DFT results

We ran HSE06 hybrid DFT on a Va_{In} center in cubic In2O3 (charge 0, spin 1/2, on the In site with 6 O at a mean 2.19 Å, about C2 symmetry, nucleus: In with 5 O at 2.05 to 2.21 Å, 3.16 Å from the atom with the most spin, mean of 2 alike) (remark: the sign means little, as η is near 1) and found that its quadrupolar coupling constant CQ of ¹¹⁵In is -138 MHz and its η_EFG is 0.93.

We ran HSE06 hybrid DFT on an Os_{Ga} center in InGaZnO4 in P2/m (Ga and Zn ordered in rows, charge +2, spin 1/2, about Cs symmetry, nucleus: In with 6 O at 2.13 to 2.26 Å, 3.68 Å from the atom with the most spin, mean of 2 alike) (remark: the sign means little, as η is near 1) and found that its quadrupolar coupling constant CQ of ¹¹⁵In is 157 MHz and its η_EFG is 0.98.